Crystal  Space group  System  Method  Remark  Result  expt.
ordered Hf0.5Ti0.5Si  Pmn2_1  (100) surface plane, 3.7 Å film  PBEsol  -  work function φ 4.21 eV  -
Cu  -  (110) surface plane, 5.0 Å film  PBEsol  -  surface energy per unit area 1.90 J/m^2  Cu (Fm-3m): mean surface energy = 1.7 J/m² (approximate, solid-vapour)
CoNi  P-6m2  (11-20) surface, 8.6 Å film  r2SCAN  -  net spin moment 1.30 μ_B/atom  -
rock-salt PbTe  Fm-3m  (001) surface plane, 6.4 Å film  PW91  doubtful: it includes the strain energy of another functional's geometry  surface energy per unit area 0.17 J/m^2  -
Cd3ZnSeSTe2  Cm  -  PET-MAD-S 1.6 (machine-learned potential)  -  cell volume per atom 29.3 Å³ per atom  -
In3PAs2  I-4m2  neutral As_i center, under -1.5% of biaxial strain in the (001) plane, 30-atom cell  HSE06  -  largest local spin magnetic moment μ_spin 0.241 μ_B  -
vacancy-ordered double perovskite Cs2PtBr6  -  (110) surface plane, 3.8 Å film  PET-OMat-S (machine-learned potential)  -  surface energy per unit area 0.08 J/m^2  -
ordered MgSe0.75S0.25  Pm-3m  -  CHGNet 0.3.0 (machine-learned potential)  -  cell volume per atom 20.0 Å³ per atom  -
Si2CGe  P3m1  -  PBE  -  unit-cell edge length a 3.457 Å; cell parameter along the c axis 23.78 Å  -
MoSiC2  P6_3mc  -  PET-MAD-S 1.6 (machine-learned potential)  -  G_H 101.4 GPa; Hill Young's modulus E_H 262.4 GPa; elastic constant C11 365.9 GPa; elastic constant C12 132.4 GPa; elastic constant C13 122.1 GPa; elastic constant C33 434.6 GPa  -
ordered Hf0.5Ti0.5O2  Pmma  (100) surface plane, 5.9 Å film  PET-OMAD-S (machine-learned potential)  -  surface energy per unit area 0.93 J/m^2  -
scotlandite (PbSO3)  -  (010) surface plane, 10.6 Å film  LDA  -  conduction band minimum below the vacuum level 3.43 eV  -
MgCuAl2  Cmcm  (001) surface plane, 3.6 Å film  PBE  -  density of electronic states g(E) within roughly 0.2 eV on either side of the Fermi level 0.823 states/eV per atom  -
beta-Mn2V2O7  C2/m  (110) surface plane, 10.2 Å film  PBE  -  surface energy per unit area 0.41 J/m^2  -
NdMn6Si5Ge  P6mm  -  PBE  -  net spin moment 1.02 μ_B/atom  -
wurtzite Si0.5Ge0.5  -  -  r2SCAN  doubtful: it includes the strain energy of another functional's geometry  enthalpy of formation 0.04 eV per atom  -